First-principles data

When SiBr2Cl2* → SiBrCl2* + Br* on the Si-terminated Mo5Si3(110) surface is calculated with harmonic transition-state theory on rev-vdW-DF2 (remark: this method missed its lab check on barriers; DFT didn't follow the whole path), the log₁₀ of the forward rate constant kf (s⁻¹) at 200 °C is 9.5, the log₁₀ of the forward rate constant kf (s⁻¹) at 300 °C is 10.1, the log₁₀ of the forward rate constant kf (s⁻¹) at 400 °C is 10.5, the 300 °C reverse rate constant per site at unit coverages, log10(k/s⁻¹) is -5.7 and the log10 of the reactive sticking coefficient at 300 °C is -3.1.
We ran transition-state theory on optB88-vdW//r2SCAN+rVV10 (no better than guessing on published processes) on the initial uptake of dicarbonyl(cyclopentadienyl)(ethyl)ruthenium after the inhibitor acetylacetone (enol) (100 Pa; a full layer wherever it stays) on bare Ru(0001) versus methylated amorphous SiO2 (a model of SiOCH), with 2.8 Si-CH3 and 1.4 OH per nm² (precursor at 10 Pa) (remark: r2SCAN+rVV10 missed its lab check on sticking probabilities; first steps on ideal surfaces, not a film's selectivity; one patch of a glass that a learned potential made; the slab may have a lower form; this approach missed its lab check on selectivity; uptake on Ru(0001) may be too high) and found that its base-10 logarithm of the uptake rate on Ru(0001) relative to SiOCH at 150 °C is 1.8, its base-10 logarithm of the uptake rate on Ru(0001) relative to SiOCH at 250 °C is 0.2 and its base-10 logarithm of the uptake rate on Ru(0001) relative to SiOCH at 350 °C is -0.7.
We ran HISS on an interstitial W atom in zincblende Si0.5Ge0.5 (F-43m) (an ordered alloy, net spin 1 μB at charge +1 and 0 μB at charge 0) (remark: such barriers missed their lab check, and real ones can be far lower) and found that its ΔEb for h⁺ capture (Marcus), initial charge state 0 is 0.35 eV.
When a two-atom system of uncharged N and Si in free space (lowest electronic state found, the interaction energy over the bare nuclei's repulsion) is calculated with scalar-relativistic r2SCAN (remark: not checked against measurements), the screening function at r = 0.4 Å is 0.143, the screening function at r = 0.45 Å is 0.117, the screening function at r = 0.5 Å is 0.0959, the screening function at r = 0.6 Å is 0.0673, the screening function at r = 0.7 Å is 0.0493 and the screening function at r = 0.8 Å is 0.0365.
When the reaction Ru(chd)(CO)3* → Ru(CO)3* + chd* on Ru(10-11) (chd: 1,3-cyclohexadiene) is calculated with rev-vdW-DF2 (remark: the saddle has no imaginary mode on a rigid slab; the barrier may be too low, as DFT didn't follow the whole path; an earlier saddle may be higher), the Ru-C bond length in the transition state (breaking bond) is 2.75 angstrom, the net charge on the adsorbate at the saddle point (Bader partitioning) is -1.18 e and the ZPE correction to the forward barrier is -0.01 eV.
We ran RPBE//rev-vdW-DF2 on H(ads) on Si-precovered, Si-terminated C54-TiSi2(111) (18.4 Si adatoms per nm²) (1.36 nm² cell) (remark: the same calculation in rev-vdW-DF2 missed its lab check on clean surfaces; the surface itself rearranges; the layer rearranges into a lower form than its reference; an adsorbed state may be short-lived; the layer is metastable) and found that its formation energy with H2(g) as the reference state is -0.74 eV and its coverage-induced change in adsorption energy from the clean surface (positive if weaker) is -0.61 eV.
When an isolated pair of neutral Ne and Sr atoms (lowest electronic state found, relative to the separate atoms) is calculated with scalar-relativistic Hartree-Fock (remark: not checked against measurements), the interaction energy at a separation of 1.1 Å is 48.25 eV, the interaction energy at a separation of 1.2 Å is 33.78 eV, the interaction energy at a separation of 1.3 Å is 23.65 eV, the interaction energy at a separation of 1.4 Å is 16.43 eV, the interaction energy at a separation of 1.5 Å is 11.31 eV and the interaction energy at a separation of 1.6 Å is 7.742 eV.
When a C atom (bonded to H and 2 N) of intact adsorbed imidazole on amorphous Al2O3 with 7.2 OH per nm² (coverage 0.90 per nm²) is calculated with r2SCAN ΔSCF on r2SCAN+rVV10 geometries (remark: one small patch, and a learned potential made the glass; the surface is metastable, as it has a lower form), the C 1s BE (vs. E_vac of the adsorbate-free surface, one-point calibration to experiment) is 292.49 eV.
We ran rev-vdW-DF2//r2SCAN+rVV10 on MoO2Cl2 adsorbed on a full inhibitor layer of methanethiol (bound by MeSH → CH3S* + ½ H2; 7.8 per nm²), less one molecule per cell, on clean molybdenum (110) surface (1.54 nm² cell) (remark: not checked against measurements; the inhibitors move aside, over an unknown barrier) and found that its ΔE_ads for the molecularly adsorbed state (negative = stable) is -2.13 eV.
We ran HSE06 on r2SCAN geometries on an O atom (bonded to 1 In and 2 Ga; 3.75 Å from the defect) at an O vacancy holding one H (charge +1; as H on metal; the missing O was bonded to 2 In and 1 Zn; nearest metals In at 1.8 Å, Zn at 1.9 Å, In at 2.1 Å, In at 3.3 Å and Zn at 3.4 Å) in a-In–Ga–Zn–O with cation ratio In:Ga:Zn = 3:1:1 (remark: such values missed their lab check; a learned potential made the glass; includes a lasting rearrangement of the glass) and found that its ¹⁷O quadrupole coupling C_Q (eQV_zz/h) is 3.23 MHz.
When the gas-phase dissociative ionization e⁻ + AlMe(NHtBu) → Al(NHtBu) + CH3⁺ + 2 e⁻ is calculated with ωB97M-V//ωB97X-D3(BJ) (remark: not checked against measurements), the thermochemical threshold Eth(0 K) is 11.28 eV.
We ran LAK on r2SCAN geometries on an O atom (bonded to 1 In, 1 Ga and 1 Zn; 2.55 Å from the defect) at an O vacancy (charge +2; the missing O was bonded to 3 In and 1 Zn; nearest metals In at 2.4 Å, In at 2.4 Å, In at 2.4 Å, Zn at 2.9 Å and In at 3.2 Å) in amorphous In-Ga-Zn oxide (In:Ga:Zn = 3:1:2) (remark: such values missed their lab check; a learned potential made the glass) and found that its ¹⁷O quadrupole coupling C_Q (eQV_zz/h) is 4.95 MHz.
We ran BEEF-vdW on rescaled rev-vdW-DF2 geometries on W in place of one Rh atom in the top plane of the Rh(111) surface (remark: the same calculation in rev-vdW-DF2 missed its lab check on pure metals) and found that its E_f(W_Rh) with respect to solid W and Rh is -0.47 eV and its E_segr from a like site at 4.3 Å depth to this site (negative if exothermic) is 0.57 eV.
We ran HSE06 on a Hg-for-Ga substitution in IGZO (P2/m) (Ga and Zn ordered in rows, charge 0, spin 1/2, about Cs symmetry, nucleus: O with 2 Zn at 1.94 Å, 1 Ga at 2.02 Å and 1 Hg at 2.20 Å, 2.72 Å from the atom with the most spin) and found that its isotropic part of the ¹⁷O hyperfine tensor is -19.2 MHz, its anisotropic ¹⁷O hyperfine coupling constant b (A∥ = a + 2b) is -22.7 MHz, its ¹⁷O CQ is -2.98 MHz, its nuclear quadrupole coupling asymmetry η is 0.00, its Voronoi atomic spin population ρ is 0.130 electrons and its l = 0 projected spin population in the atom's PAW sphere is 0.003 electrons.
When the reaction Ni* + 2 F* + 2 CH4(g) → Ni vacancy + Ni(CH3)2(g) + 2 HF(g) at a top Ni atom (originally bonded to 5 F) on (110)-oriented NiF2 surface (1.20 nm² cell) is calculated with ωB97M-V//r2SCAN+rVV10 (remark: r2SCAN+rVV10 missed its lab check on which materials etch; another spin state is close in energy), the energy of the overall reaction per atom removed is 8.34 eV.
When a C atom (in a molecule with no bond to the surface; bonded to 3 F and C) of intact adsorbed CF3COOH on amorphous SiO2 surface at a coverage of 4.1 OH per nm² (coverage 0.69 per nm²) is calculated with HSE06 ΔSCF on r2SCAN+rVV10 geometries (remark: not checked against measurements; one small patch, and a learned potential made the glass; the surface is metastable, as it has a lower form), the ΔBE(C 1s) vs. C bonded to 3 F and C in CF3COOH(g) is -0.86 eV.